Calculated properties

At the transition-state theory on HSE06-D3(BJ)//r2SCAN+rVV10 level, the reaction APTES → C9H22NO3Si* + H* (by N-H scission, opening one of the surface's Si-O bonds; APTES = (3-aminopropyl)triethoxysilane) on methyl-terminated amorphous SiO2 with residual OH (2.8 Si-CH3 and 1.4 OH per nm²), a model of SiOCH (1.45 nm² cell, gas at 10 Pa) (remark: r2SCAN+rVV10 missed its lab check on sticking probabilities; one patch of a glass that a learned potential made; the slab may have a lower form; with estimated vibrations) shows a log10 of the first-order rate constant for reaction of the adsorbed species, in s⁻¹, at 250 °C of -1.2.